Relaxed structures from a DFT study of these cases:
- bulk tetragonal (P4mm) KNbO3; stress-free
- bulk bcc Fe; stress-free
- a shorted capacitor of tetragonal (P4mm) KNbO3 (001) between Fe(001) electrodes; 17 cation planes thick, ending in NbO2, bcc Fe strained to fit the film, abrupt single-domain model

They can include metastable forms, forms that only their symmetry keeps from distorting, and reference structures, such as a clean host or a free molecule. Many lattices were held, and may come from another functional. Learned potentials proposed many of the starting structures, and made any amorphous part.

A periodic stack of film and electrode (14 Fe, 8 K, 9 Nb and 26 O atoms, net moment 36.1 μB), relaxed in r2SCAN+rVV10 with its third lattice vector free:
57
Lattice="3.9696 0 0 0 3.9696 0 0 0 44.7322" pbc="T T T"
O 1.985 1.985 0.037
K 0 0 0.12
O 1.985 0 2.043
O 0 1.985 2.043
Nb 1.985 1.985 2.136
O 1.985 1.985 4.046
K 0 0 4.102
O 1.985 0 6.058
O 0 1.985 6.058
Nb 1.985 1.985 6.151
K 0 0 8.114
O 1.985 1.985 8.061
O 1.985 0 10.074
O 0 1.985 10.074
Nb 1.985 1.985 10.167
K 0 0 12.127
O 1.985 1.985 12.077
O 1.985 0 14.088
O 0 1.985 14.088
Nb 1.985 1.985 14.182
K 0 0 16.14
O 1.985 1.985 16.091
O 1.985 0 18.103
O 0 1.985 18.103
Nb 1.985 1.985 18.197
O 1.985 1.985 20.107
K 0 0 20.157
O 1.985 0 22.121
O 0 1.985 22.121
Nb 1.985 1.985 22.212
O 1.985 1.985 24.126
K 0 0 24.174
O 1.985 0 26.145
O 0 1.985 26.145
Nb 1.985 1.985 26.222
O 1.985 1.985 28.144
K 0 0 28.174
O 1.985 0 30.173
O 0 1.985 30.173
Nb 1.985 1.985 30.219
Fe 1.985 0 32.122
Fe 0 1.985 32.122
Fe 1.985 1.985 33.536
Fe 0 0 33.594
Fe 1.985 0 35.012
Fe 0 1.985 35.012
Fe 0 0 36.468
Fe 1.985 1.985 36.461
Fe 1.985 0 37.924
Fe 0 1.985 37.924
Fe 0 0 39.337
Fe 1.985 1.985 39.411
Fe 1.985 0 40.815
Fe 0 1.985 40.815
O 1.985 0 42.771
O 0 1.985 42.771
Nb 1.985 1.985 42.838
